Calculated properties

We ran DFT (PBEsol) on Mo6PtAl in Pm-3 and found that its bulk modulus is 267 GPa.

When Ga3AlAs3Bi in Amm2 is calculated with PET-OMAD-S+D3(BJ) (machine-learned potential), the bulk modulus is 61 GPa.

We ran DFT (PBEsol) on NaCl-type LaAs and found that its bulk modulus is 71 GPa. In the lab, it shows a bulk modulus of 92 GPa.

We ran DFT (PBE) on Be3CdO4 in I-42m (on the lattice of Be3ZnO4) and found that its bulk modulus is 242 GPa.